* TiW2 in Fmmm: r2SCAN meta-GGA width of hyperbolic range 0.00 eV, mean interband ε2 from 800 to 2500 nm 34
* hexagonal Na3P in P63/mmc: r2SCAN meta-GGA electron mass (in the ab plane) 0.16 m_e, electron mass (along c) 0.14 m_e
* C₁₅H₈O₇S in P1̄: r²SCAN+rVV10 electron density of states mass 2.8 m_e, effective density of conduction states at 300 K 1.2e+20 per cm³, distance to the next conduction band 0.41 eV, hole mass 14 m_e, hole density of states mass 12 m_e, effective density of valence states at 300 K 1e+21 per cm³
* ScMgRh2 in P4/mmm: r2SCAN meta-GGA (remark: metallic, and in good metals electrons carry most of the heat) bulk over shear modulus 2.07, longitudinal sound speed 5.56 km/s, transverse sound speed 3.01 km/s, mean sound speed 3.36 km/s, Debye temperature 401 K, minimum lattice thermal conductivity 1.0 W/(m K)
* AgZnIn₁₀S₁₆ in P4̄m2: r2SCAN meta-GGA shear modulus 20.7 GPa, Young's modulus 56.3 GPa, Poisson ratio 0.36, density 4.74 g/cm³, hydrostatic bulk modulus 68.9 GPa, universal anisotropy index 1.3
* La₈AgIn₂ in Immm: r2SCAN meta-GGA permittivity at 633 nm (ε1) -9.0, permittivity at 633 nm (ε2) 23
* MnBr2 in R-3m: r²SCAN+U+rVV10 volume 26.9 Å³ per atom
* γ-MnP₄: r2SCAN meta-GGA elastic constant (C46) 8.5 GPa